{"compound": "Sr2SbBr", "system": "(001) film, about 10 Å thick ({100} on the underlying cubic axes), with As for the outermost Sb", "method": "GW (G0W0 from r2SCAN)", "calculated smallest direct gap [eV]": 2.444}
{"compound": "monoclinic AcHO2 (1 0 0) surface", "space_group": "P21", "system": "12.7 Å film", "method": "PBEsol", "calculated smallest direct gap [eV]": 3.394}